First-principles data

Formula & Space group & Functional & Near-Fermi-level density of states (DOS, window half-width ≈ 0.2 eV) [states/eV per atom] \\
\hline
Cu₄Zr₃Sc & P4/mmm, no. 123 & r2SCAN+SOC & 1.130 \\